Computed values

Ti₃Fe₈Al (R3m), neutral vacant Fe site (site 2 of 4), pure-element reservoirs, 36-atom supercell; PBEsol (remark: doubtful); formation energy: 2.17 eV
TaNb₂Rh₃ (P4/mmm), Hf atom occupying a Ta lattice site, 1-in-4 replacement; r²SCAN; density of states within about 0.4 eV of the Fermi level: 0.790 states/eV per atom
TaW₂Mo₅ (I4/mmm), neutral Mo-on-W antisite defect, pure-element reservoirs, 32-atom supercell; HSE06 (remark: doubtful: it includes the strain energy of another functional's geometry); formation energy: 0.07 eV
CdSnPSb (I2₁2₁2₁); PBEsol; theoretical gap between filled and empty levels: 0.000 eV
RbTlLiMnH₆ (P3m1); r²SCAN; transverse speed of sound in a polycrystal: 1.194 km/s; elastic Debye temperature: 167.0 K
tristrontium dibismuthide (Sr₃Bi₂) (R3̄c); HSE06; theoretical band gap: 1.00 eV
Y₂GaAu (Amm2); r²SCAN (remark: doubtful: the cell and its end members may not have kept one structure); energy of mixing from YGa and YAu in the Cmcm structure: 29.73 meV/atom
Ag7In3 (C2/m), (100) surface, 21.9 Å film; HSE06; theoretical band gap: 0.00 eV